DFT results

Calculations on Fe2Ti2O7 (C2/m) with r2SCAN+U yield an electron density of states mass of 14 m_e, an effective density of conduction states at 300 K of 1.3e+21 per cm³, a distance to the next conduction band of its spin of 0.00 eV, a hole mass of 1.7 m_e, a hole density of states mass of 1.9 m_e and an effective density of valence states at 300 K of 6.5e+19 per cm³.
With r2SCAN+rVV10, we obtain for Tl2MgSnSe4 (I-42m) an electron density of states mass of 0.39 m_e, an effective density of conduction states at 300 K of 6.2e+18 per cm³, a distance to the next conduction band of 1.21 eV, a hole mass of 0.50 m_e, a hole density of states mass of 0.70 m_e and an effective density of valence states at 300 K of 1.5e+19 per cm³.
Calculations on MnCr2O4 (Pnma) with r2SCAN+U yield an electron density of states mass of 4.6 m_e, an effective density of conduction states at 300 K of 2.5e+20 per cm³, a distance to the next conduction band of its spin of 0.00 eV, a hole mass of 9.3 m_e, a hole density of states mass of 9.9 m_e and an effective density of valence states at 300 K of 7.8e+20 per cm³.
With DFT (r2SCAN), we obtain for NaYbCu2F8 (I422) an electron density of states mass of 20 m_e, an effective density of conduction states at 300 K of 2.3e+21 per cm³, a distance to the next conduction band of its spin of 4.33 eV, a distance to the conduction bottom of the other spin of 1.12 eV, a hole mass of 20 m_e and a hole density of states mass of 8.4 m_e.
With r2SCAN+rVV10, we obtain for Na3DyBi2Se6 (C2/m) an electron density of states mass of 1.2 m_e, an effective density of conduction states at 300 K of 3.2e+19 per cm³, a distance to the next conduction band of 0.68 eV, a hole mass of 0.56 m_e, a hole density of states mass of 0.99 m_e and an effective density of valence states at 300 K of 2.5e+19 per cm³.
Calculations on Tl3Hg2Cl7 (I4/mmm) with r2SCAN+rVV10 yield an electron density of states mass of 0.85 m_e, an effective density of conduction states at 300 K of 2e+19 per cm³, a distance to the next conduction band of 1.47 eV, a hole mass of 1.5 m_e, a hole density of states mass of 5.0 m_e and an effective density of valence states at 300 K of 2.8e+20 per cm³.
Calculations on Li2CdFeCl6 (P1) with r2SCAN+U yield an electron density of states mass of 5.3 m_e, an effective density of conduction states at 300 K of 3.1e+20 per cm³, a distance to the next conduction band of its spin of 0.15 eV, a hole mass of 34 m_e, a hole density of states mass of 16 m_e and an effective density of valence states at 300 K of 1.6e+21 per cm³.
Calculations on Cs3ZnF5 (I4/mcm) with DFT (r2SCAN) yield an electron density of states mass of 0.53 m_e, an effective density of conduction states at 300 K of 9.6e+18 per cm³, a distance to the next conduction band of 1.02 eV, a hole mass of 3.0 m_e, a hole density of states mass of 17 m_e and an effective density of valence states at 300 K of 1.7e+21 per cm³.
With r2SCAN+rVV10, we obtain for Rb3OBr (Pm-3m) an electron density of states mass of 0.36 m_e, an effective density of conduction states at 300 K of 5.4e+18 per cm³, a distance to the next conduction band of 1.36 eV, a hole mass of 1.4 m_e, a hole density of states mass of 5.1 m_e and an effective density of valence states at 300 K of 2.8e+20 per cm³.
With r2SCAN+rVV10, we obtain for C10H12N2O2 (P21) an electron density of states mass of 9.1 m_e, an effective density of conduction states at 300 K of 6.9e+20 per cm³, a distance to the next conduction band of 0.00 eV, a hole mass of 3.3 m_e, a hole density of states mass of 2.9 m_e and an effective density of valence states at 300 K of 1.2e+20 per cm³.
Calculations on RaCeO3 (Imma) with DFT (r2SCAN) yield an electron density of states mass of 41 m_e, an effective density of conduction states at 300 K of 6.6e+21 per cm³, a distance to the next conduction band of 0.00 eV, a hole mass of 1.5 m_e, a hole density of states mass of 1.9 m_e and an effective density of valence states at 300 K of 6.5e+19 per cm³.
With r2SCAN+rVV10, we obtain for Mg4SiTe6 (Cc) an electron density of states mass of 0.27 m_e, an effective density of conduction states at 300 K of 3.6e+18 per cm³, a distance to the next conduction band of 0.87 eV, a hole mass of 0.70 m_e, a hole density of states mass of 0.85 m_e and an effective density of valence states at 300 K of 2e+19 per cm³.